Computed values

A C atom (bonded to 3 H and N; one of 6 alike) of intact adsorbed SiH(NMe2)3 on clean a-InGaZnO4 slab (at a coverage of 0.86/nm²) was studied in HSE06 ΔSCF on r2SCAN+rVV10 geometries (remark: its lab check passed, but had no case like this; one small patch, and a learned potential made the glass; at best metastable, as a reacted form is lower; a bond of the surface opens), where its C 1s BE (vs. E_vac of the adsorbate-free surface, one-point calibration to experiment) equals 291.48 eV.

Within PBEsol ΔSCF on r2SCAN+rVV10 geometries, a C atom (in C10H14IrO4; bonded to H and 2 C; one of 2 alike) of the adsorbed product of the step Si-H* + Ir(acac)3 → Si-Ir(acac)2* + Hacac on H-covered Si(100)-p(2×1) with all dimers doubly occupied (one H per dimer Si) (at a coverage of 0.85/nm²) (remark: its lab check passed, but had no case like this; the product may have lower forms) is found to have a C 1s BE (vs. E_vac of the adsorbate-free surface, one-point calibration to experiment) of 289.10 eV.

Within r2SCAN ΔSCF on r2SCAN+rVV10 geometries, a C atom (bonded to 3 H and C) of intact adsorbed EtSH on clean TiN(100) slab (at a coverage of 0.86/nm²) (remark: its lab check passed, but had no case like this; the hole is probably overscreened in this small cell) is found to have a C 1s core-level binding energy relative to EF (calibrated against one experimental peak) of 286.54 eV.

Within HSE06 ΔSCF on r2SCAN+rVV10 geometries, a C atom (bonded to 3 H and C; C-C 1.52 Å; one of 8 alike) of gaseous bis(N,N'-diisopropylacetamidinato)magnesium (Mg(iPr-amd)2) (one molecule in free space) (remark: its lab check passed, but lacked some of these elements) is found to have a C 1s ionization potential (IP, relative to vacuum, aligned to one experimental line) of 289.98 eV and a C 1s CLS relative to C coordinated to 4 H in an isolated CH4 molecule of -0.86 eV.

Within r2SCAN ΔSCF on r2SCAN+rVV10 geometries, a C atom (in CH3; bonded to 3 H, and to Al of the surface) of the adsorbed product of the step SiMe3* → SiMe2* + Me* (earlier: SiMe3(NMe2) dissociates at its bond to NMe2) on clean Al(111) surface (at a coverage of 0.91/nm²) (remark: its lab check passed, but had no case like this; the product may have lower forms) is found to have a C 1s core-level binding energy relative to EF (calibrated against one experimental peak) of 283.49 eV.

Within HSE06 ΔSCF on r2SCAN+rVV10 geometries, a C atom (in CH2O; bonded to 2 H and O, and to O of the surface) of reacted HCHO (turned into CH3O2 (with OH from the slab, on Hf)) on OH-terminated amorphous HfO2 (6.7 OH nm⁻²) (at a coverage of 0.84/nm²) (remark: its lab check passed, but had no case like this; one small patch, and a learned potential made the glass; other products may be lower) is found to have a C 1s BE (vs. E_vac of the adsorbate-free surface, one-point calibration to experiment) of 292.01 eV.

Within r2SCAN ΔSCF on r2SCAN+rVV10 geometries, a C atom (in C4H11O2Si; bonded to 2 H, C and Si) of the adsorbed product of the step O-Si(nPr)(OMe)2* + H2O → O-Si(nPr)(OH)(OMe)* + MeOH (earlier: Si(nPr)(OMe)3 binds at O-H and loses OMe as MeOH) on (101) surface of α-cristobalite SiO2 with a single-silanol density of 4.9 nm⁻² (at a coverage of 0.61/nm²) (remark: its lab check passed, but had no case like this; the product may have lower forms) is found to have a C 1s BE (vs. E_vac of the adsorbate-free surface, one-point calibration to experiment) of 290.00 eV.

Within HSE06 ΔSCF on r2SCAN+rVV10 geometries, a C atom (bonded to 2 H, C and S) of gaseous ethanethiol (EtSH) (one molecule in free space) is found to have a C 1s ionization potential (IP, relative to vacuum, aligned to one experimental line) of 291.55 eV and a C 1s CLS relative to C coordinated to 4 H in an isolated CH4 molecule of 0.71 eV.

A C atom (in C2F3O2; bonded to 2 O and C) of reacted CF3COOH (split into C2F3O2 (on Mo) and H (on Mo)) on Mo(110), with half a layer of O in threefold hollows (2×1) (coverage 0.89 per nm²) was studied in r2SCAN ΔSCF on r2SCAN+rVV10 geometries (remark: its lab check passed, but had no case like this; other products may be lower), where its C 1s core-level binding energy relative to EF (calibrated against one experimental peak) equals 287.48 eV.

A C atom (bonded to 2 H and 2 C; 1.5 Å above the adsorbate-free surface's top heavy atom) of intact adsorbed butanal on Ru(0001), with a quarter layer of O in hcp hollows (2×2) (coverage 0.99 per nm²) was studied in PBEsol ΔSCF on r2SCAN+rVV10 geometries (remark: its lab check passed, but had no case like this), where its C 1s core-level binding energy relative to EF (calibrated against one experimental peak) equals 284.28 eV.

Within RPBE ΔSCF on r2SCAN+rVV10 geometries, a C atom (bonded to 2 C and O, and to Ta of the surface) of intact adsorbed acetylacetone (enol) on distorted, bare (100) slab of cubic TaN (at a coverage of 0.65/nm²) (remark: its lab check passed, but had no case like this; the thin slab distorts; the surface is metastable, as it has a lower form; the slab is probably too thin, so it may be 0.4 eV off; at best metastable, as a reacted form is lower) is found to have a C 1s core-level binding energy relative to EF (calibrated against one experimental peak) of 285.72 eV.

Within r2SCAN ΔSCF on r2SCAN+rVV10 geometries, a C atom (in a molecule with no bond to the surface; bonded to 3 H and C; one of 2 alike) of intact adsorbed Ru(EtCp)2 on bare NiAl(110) (coverage 1.08 per nm²) (remark: its lab check passed, but had no case like this; the hole is probably overscreened in this small cell) is found to have a C 1s core-level binding energy relative to EF (calibrated against one experimental peak) of 284.55 eV.